Calculated properties

At the HSE06 level, Sn2GeSi in #25 shows a shear modulus (Hill average) of 38.91 GPa, a Young's modulus (Hill average) of 95.60 GPa, a Poisson's ratio (Hill average) of 0.229, a Vickers hardness (empirical estimate) of 5.875 GPa, a longitudinal speed of sound in a polycrystal of 4.680 km/s and a transverse speed of sound in a polycrystal of 2.776 km/s.